low quartz (silicon dioxide), gold at an interstitial site (Au_i), charge +2, spin 1/2, about C2 symmetry, nucleus: O with 2 Si at 1.70 Å and 1 Au at 2.04 Å, 2.04 Å from the atom with the most spin, mean of 2 alike by HSE06 -> l = 1 component of the spin population in the atom's PAW sphere 0.060 electrons
monoclinic HfO2 (P21/c), Sn on Hf's site, charge -1, spin 1/2, about C1 symmetry, nucleus: O with 2 Hf at 2.02 to 2.10 Å and 1 Sn at 2.09 Å, 2.09 Å from the atom with the most spin by HSE06 (remark: this charge is never the stable one) -> l = 1 component of the spin population in the atom's PAW sphere 0.049 electrons